{"compound": "sp²-bonded amorphous BN", "system": "reaction B-N + HBr → B-Br + H-N of one molecule with one B-N bond, at one 1.48 Å bond picked for a low product, with the attacked B bonded to 3 N, and the leaving N to 3 B at angles of 102° and 143° to the bond", "method": "rev-vdW-DF2 on r²SCAN+rVV10 geometries", "remark": "the same calculation in r2SCAN+rVV10 missed its lab check on reaction energies; the glass is a bond-switching model; other bonds change too; the molecule splits at another bond first", "reaction energy ΔE referenced to the isolated molecule and the bare glass, negative if favorable [eV]": -2.00}
{"compound": "Ru(0001) with 4.0 O/nm² on the terrace", "system": "etch step *RuO3 + *O → RuO4(g) (the Ru is an adatom, and takes O from the terrace), 1.01 nm² cell", "method": "RPBE//r²SCAN+rVV10", "remark": "not checked against measurements; other bonds change too", "E_rxn to the isolated products [eV]": 2.78, "energy change of the surface reaction up to the adsorbed products, without desorption [eV]": 1.05, "desorption energy of the volatile product [eV]": 1.72, "negative of the adsorption energy of the gaseous product in its most stable adsorbed form found [eV]": 2.18}
{"compound": "AlH₃Cl* + Cu* ⟶ AlH₂Cl* + CuH* on the mixed Al-Cu termination of the η2 phase of CuAl, (001) with axes b < c < a", "method": "r²SCAN+rVV10//rev-vdW-DF2", "remark": "this method puts whole depositions too far uphill", "reaction energy with each species adsorbed separately [eV]": -0.38}
{"compound": "vitreous GeO₂", "system": "reaction Ge-O + CH3OH → Ge-OCH3 + H-O of one molecule with one Ge-O bond, at one 1.77 Å bond picked for a low transition state, with the attacked Ge bonded to 4 O, and the leaving O to 2 Ge at an angle of 124° to the bond", "method": "PBE0-D3(BJ) on r²SCAN+rVV10 geometries", "remark": "the same calculation in r2SCAN+rVV10 missed its lab check on reaction energies; a learned potential made the glass", "reaction energy ΔE referenced to the isolated molecule and the bare glass, negative if favorable [eV]": -0.54}